First-principles data

monoclinic Al3Ga3S6TeSe2 (Cm, #8) | DFT-HSE06 | mean bond length at the Se site for 2-fold coordination 2.320 angstrom | mean bond length at the Te site for 2-fold coordination 2.517 angstrom
tetragonal LaNi2SnP(100) (P4/nmm, #129), 4.3 Å film | DFT-HSE06 (remark: doubtful: it includes the strain energy of another functional's geometry) | surface energy per unit area 1.06 J m⁻²
hexagonal Mn6BSiGe (P-6, #174) | DFT-r2SCAN | density of states within about 0.4 eV of the Fermi energy 0.502 states/eV per atom | spin polarization near E_F -25.79 % | largest atomic spin magnetic moment 3.245 μ_B | enthalpy of mixing ΔH_mix from the P-62m end members Mn6BGe2 and Mn6BSi2 2.469 meV/atom
Si4CGe3 (Pmm2), neutral Si-on-Ge antisite (site 2 of 2), 32-atom cell, from the pure elements | PET-MAD-S 1.6 (machine-learned potential) | formation enthalpy -0.02 eV